Computed values

compound & space group & functional & remark & calculated TASK band gap indirectness (E_dir − Eg) [eV] \\
\hline
magnesium silicon nitride & No. 26 & TASK & - & 0.00 \\
Ca6La6ScGa12Hf6SbO48 & R-3 & TASK & - & 0.07 \\
wurtzite MgTe & P63mc & TASK & - & 0.00 \\
SnTa2TeO10 & No. 1 & TASK & - & 0.15 \\
zinc oxide & No. 216 & TASK & - & 0.00 \\
RbNaNb2Se4 & No. 164 & TASK & - & 0.23 \\
Ge6As2P6Se3 & No. 157 & TASK & - & 0.63 \\
Hf3As2Se9 & No. 157 & TASK & - & 0.27 \\
Y3InN4 & No. 139 & TASK & - & 0.00 \\
ErHS & No. 187 & TASK & 4f levels left out & 0.42 \\
LiGaB2O5 & No. 46 & TASK & - & 0.03 \\
ZnAuPS4 & No. 82 & TASK & - & 0.38 \\